{"compound": "CuMg₂GaSe₄", "space_group": "I-42m", "method": "Boltzmann equation in r2SCAN", "fractional contribution of intermode tunnelling to κ_ph at T = 300 K from the phonon Boltzmann equation in r2SCAN [%]": 2.07, "max-to-min anisotropy ratio of the phonon thermal conductivity at 300 K from r²SCAN BTE calculations": 1.08, "lattice thermal conductivity along the least conductive direction at 300 K (BTE, r2SCAN) [W m-1 K-1]": 5.49, "average relative linewidth ⟨Γ/ω⟩ at 300 K from the r2SCAN phonon Boltzmann equation [%]": 1.61, "average κ_L (r2SCAN, 300 K) [W m-1 K-1]": 5.77}
{"compound": "Ca₆SnO₈", "space_group": "Fm-3m", "method": "Boltzmann equation in r2SCAN", "fractional contribution of intermode tunnelling to κ_ph at T = 300 K from the phonon Boltzmann equation in r2SCAN [%]": 4.38, "max-to-min anisotropy ratio of the phonon thermal conductivity at 300 K from r²SCAN BTE calculations": 1.00, "lattice thermal conductivity along the least conductive direction at 300 K (BTE, r2SCAN) [W m-1 K-1]": 8.66, "mean phonon Γ/ω (r2SCAN, 300 K) [%]": 1.7, "average κ_L (r2SCAN, 300 K) [W m-1 K-1]": 8.66}
{"compound": "In2AlP3", "space_group": "I-4m2", "method": "Boltzmann equation in r2SCAN+rVV10", "fractional contribution of intermode tunnelling to κ_ph at T = 300 K from the phonon Boltzmann equation in r2SCAN [%]": 0.24, "max-to-min anisotropy ratio of the phonon thermal conductivity at 300 K from r²SCAN BTE calculations": 1.48, "lattice thermal conductivity along the least conductive direction at 300 K (BTE, r2SCAN) [W m-1 K-1]": 26.10, "mean phonon Γ/ω (r2SCAN+vdW, 300 K) [%]": 0.5, "average lattice thermal conductivity at 300 K from the Boltzmann transport equation with r2SCAN [W m-1 K-1]": 34.41}
{"compound": "RbScO₂", "space_group": "P6₃/mmc", "method": "Boltzmann equation in r2SCAN", "fractional contribution of intermode tunnelling to κ_ph at T = 300 K from the phonon Boltzmann equation in r2SCAN [%]": 2.00, "max-to-min anisotropy ratio of the phonon thermal conductivity at 300 K from r²SCAN BTE calculations": 1.40, "lattice thermal conductivity along the least conductive direction at 300 K (BTE, r2SCAN) [W m-1 K-1]": 7.15, "average relative linewidth ⟨Γ/ω⟩ at 300 K from the r2SCAN phonon Boltzmann equation [%]": 2.40, "average lattice thermal conductivity at 300 K from the Boltzmann transport equation with r2SCAN [W m-1 K-1]": 9.05, "direction-averaged κ_L (r2SCAN, 300 K, 20 nm grains) [W m-1 K-1]": 4.4}